At the PBEsol level, cubic perovskite barium zirconate (+2.4% uniaxial strain along [111]) shows a frequency of the lowest Γ-point optical mode (negative values denote imaginary frequencies) of 78.98 cm-1. According to r²SCAN, a two-dimensional (2D) nanosheet of molybdenum ditelluride (MoTe₂) (-1% biaxial strain in its plane) has a frequency of the lowest Γ-point optical mode (negative values denote imaginary frequencies) of 118.0 cm-1. At the PBEsol level, 4H-zinc sulfide (-1.5% biaxial strain in the (0001) plane) shows a frequency of the lowest Γ-point optical mode (negative values denote imaginary frequencies) of 47.68 cm-1. At the PET-OMAD-S (machine-learned potential) level, N₃Ta₂Zr in P3̄m1 shows a frequency of the lowest Γ-point optical mode (negative values denote imaginary frequencies) of 102.3 cm-1.